vacant O site near the boundary between non-crystalline HfO2 and non-crystalline InGaZnO4, site with 1 Ga and 2 In neighbors in amorphous InGaZnO4, 5.2 Å away from interface 2 by HISS (remark: one site in one model; shallow levels aren't counted; includes a wider rearrangement of the stack; a lower structure may be missing) -> preferred charge state for a Fermi level at the valence band top of amorphous InGaZnO4 2 e, thermodynamically stable charge state for EF at the a-InGaZnO4 CBM 0.00 e